First-principles data

Q: What does r2SCAN give for Ru in P6_3/mmc, No. 194 (in shear on (10-10) along [0001], other stresses relaxed)?
A: The volumetric strain at a shear strain of 14.9% is 1.3 %, the volumetric strain at a shear strain of 15.8% is 1.4 % and the volumetric strain at a shear strain of 17.5% is 1.6 %.

Task: estimate the transition-state theory on rev-vdW-DF2//r2SCAN+rVV10 result for the reaction O-H* + Hf(MeCp)2Me(OMe) → O-Hf(MeCp)2(OMe)* + CH4 (Hf(MeCp)2Me(OMe) = methoxo(methyl)bis(methylcyclopentadienyl)hafnium) at a full inhibitor layer of acetic acid (bound by AcOH + OH* → C2H3O2* + H2O; 3.4 per nm²) on amorphous SiO2 surface bearing 4.1 OH groups per nm² (1.45 nm² cell, gas at 10 Pa) (remark: not checked against measurements; a spectator ligand has slipped on or left its metal; one patch of a glass that a learned potential made; the slab has a lower form; with estimated vibrations).
Answer: log10 of the net rate per site in s⁻¹ at 150 °C, ignoring competing reactions -15.1, log10 of the net rate per site in s⁻¹ at 250 °C, ignoring competing reactions -12.9 and log10 of the net rate per site in s⁻¹ at 350 °C, ignoring competing reactions -11.3

Task: estimate the ωB97M(2) with measured sublimation enthalpies and rev-vdW-DF2's formation energy of the solid result for the reaction of gaseous Ni(CO)4 with 2 SiH3N(CH3)2(g) to give solid NiSi2, 2 HN(CH3)2(g), 4 CO(g) and 2 H2(g) (remark: the same calculation in ωB97M-V missed its lab check).
Answer: enthalpy change of the reaction at 298 K 3.27 eV

Q: What does r2SCAN ΔSCF on r2SCAN+rVV10 geometries give for a surface Ir atom (bonded to 9 Ir, and to Si of the adsorbate; 0.1 Å above the adsorbate-free surface's top heavy atom) beside reacted trisilylamine (split into H3NSi3 (on Ir) and 6 × H (on Ir)) on clean (111) surface of iridium (coverage 0.98 per nm²) (remark: its lab check passed, but had no case like this; other products may be lower)?
A: The Fermi-referenced Ir 4f7/2 XPS binding energy calibrated to a single measured peak is 60.46 eV, the Ir 4f7/2 core-level shift with respect to the substrate line is -0.35 eV, the Ir 4f7/2 core-level shift excluding final-state screening, relative to the same line of the substrate is -0.48 eV and the Ir 4f7/2 final-state shift vs. the substrate line is 0.13 eV.

Task: estimate the r2SCAN+rVV10//rev-vdW-DF2 result for an adlayer of CH3CH(CH2)CH3 on Al/Rh-terminated RhAl(110) (1.01 nm² cell) (remark: not checked against measurements; lies above a mixture of thinner and denser layers in rev-vdW-DF2).
Answer: mean energy of formation per adsorbate from CH4(g) and H2(g) at 2.0 per nm² 2.53 eV

Q: What does PBEsol at r2SCAN's lattice give for a chlorine-for-oxygen substitution adjacent to interstitial hydrogen in alpha-Al2O3 (charge 0, C1 symmetry, local vibrational mode: the highest of 3, an asymmetric Al-H-Al stretch) (remark: rough, as the stretch pulls hard on its neighbours)?
A: The harmonic wavenumber for a supercell of 80 lattice sites with single-k-point sampling is 2393 cm-1.

Q: What does RPBE at r2SCAN's lattice give for a nitrogen-for-oxygen substitution in bixbyite In2O3 (charge -1, C1 symmetry)?
A: The average distance between the defect N atom and 4 neighboring In atoms is 2.132 angstrom.

Task: estimate the transition-state theory on rev-vdW-DF2//r2SCAN+rVV10 result for the reaction MoOCl4 → MoOCl3* + Cl* at a full inhibitor layer of acetylacetone (enol) (bound by Hacac → C5H7O2* + ½ H2; 3.4 per nm²) on clean (100)-oriented TiN surface (1.78 nm² cell, gas at 10 Pa) (remark: not checked against measurements; each molecule is taken to wait as the bound ion; its electronic state is in doubt; the adsorbed precursor is ionized, so this holds only at about one per cell; with estimated vibrations).
Answer: Arrhenius activation energy for reaction from the adsorbed state (400 °C) 1.67 eV, log10 k_fwd (k_fwd in s⁻¹, adsorbed reactant) at 400 °C -1.6 and log10(forward TOF / s⁻¹) at 400 °C, without the back reaction -1.6

Task: estimate the rev-vdW-DF2 result for the rhodium (111) surface with adsorbed NH3 (1.01 nm² cell).
Answer: eΦ at an adsorbate coverage of 4.0 per nm² 2.79 eV, mean net charge per adsorbate from Bader analysis, coverage 4.0 per nm² 0.10 e, eΦ at an adsorbate coverage of 5.0 per nm² 2.60 eV, mean net charge per adsorbate from Bader analysis, coverage 5.0 per nm² 0.07 e, eΦ at an adsorbate coverage of 6.0 per nm² 2.46 eV and mean net charge per adsorbate from Bader analysis, coverage 6.0 per nm² 0.04 e

Task: estimate the B2GP-PLYP-D3(BJ)//ωB97X-D3(BJ) result for gaseous AsO2F (name: fluorodioxoarsenic) (remark: not checked against measurements).
Answer: vertical IE 12.90 eV, adiabatic ionisation energy 12.32 eV, vertical electron affinity (VEA) 1.32 eV, adiabatic electron affinity EA_ad 2.88 eV and vertical electron detachment energy of the anion 4.48 eV

Q: What does HSE06 give for a titanium-for-zirconium substitution in m-ZrO2 (charge +2, spin 1, about C1 symmetry, nucleus: Zr with 7 O at 2.02 to 2.33 Å, 2.33 Å from the atom with the most spin) (remark: hardly checked against measurements for such a metal; a lower, rearranged state exists; the isotropic part is numerically unsure by about 3 MHz; the isotropic part lacks core polarization)?
A: The ⁹¹Zr Fermi contact term A_iso is 8.61 MHz.

Task: estimate the ωB97M-V/SMD//B3LYP-D4 with no outer waters result for aqueous [MoO3(C2H3O2)2(H2O)]²⁻ (distorted octahedral, singlet, ligand bound by 2 carboxyl O; ligand, in any protonation state: acetate).
Answer: energy of the highest occupied molecular orbital -9.834 eV, LUMO energy level (E_LUMO, potentially a diffuse state) 0.893 eV, implicit solvation energy -827.2 kJ/mol and dipole moment (origin at the center of mass) 9.90 D